crystal, symmetry, functional, Γ-point frequency of the computational cell's topmost phonon branch [1/cm], ΔE_mix vs. R-3c In2O3 and R-3c Y2O3 [meV/atom]
Y3InO6, R3, HSE, 596.2, 13.68